First-principles data

europium monoxide (Fm-3m)
functional: GGA-PBEsol
magnetic moment: 3.4 μB per atom
experimental value: saturation moment per atom = 3.5 μB (cubic)

rock-salt EuS (Fm-3m)
functional: B3LYP
magnetic moment: 3.5 μB per atom
experimental value: saturation moment per atom = 3.45 μB (extrapolated to 0 K)

Na2MnGe2Se6 (I4/mcm)
functional: RPBE
remark: in its own antiferromagnetic order
magnetic moment: 0.0 μB per atom

tetragonal cerium vanadate (I4<sub>1</sub>/amd)
functional: vdW-DF3-opt2
magnetic moment: 0.2 μB per atom

TlAgSe<sub>2</sub> (P-31m)
functional: SCAN
magnetic moment: 0.0 μB per atom

FeI2 (P-3m1)
functional: r²SCAN0
magnetic moment: 0.0 μB per atom

Ce<sub>15</sub>B<sub>8</sub>N<sub>25</sub> (R-3c)
functional: r²SCAN
magnetic moment: 0.2 μB per atom

Sc5Pb3 (P63/mcm)
functional: revPBE+D3
magnetic moment: 0.0 μB per atom

double perovskite Sr<sub>2</sub>YbNbO<sub>6</sub>
functional: B3LYP
remark: in its own antiferromagnetic order
magnetic moment: 0.0 μB per atom

1T-vanadium(II) chloride
functional: revPBE
remark: it relaxed far from the starting structure; in its own antiferromagnetic order
magnetic moment: 0.0 μB per atom

NaYbP2S6 (P-1)
functional: RPBE
magnetic moment: 0.1 μB per atom

CdCl2-type manganese chloride
functional: SCAN
remark: in its own antiferromagnetic order
magnetic moment: 0.0 μB per atom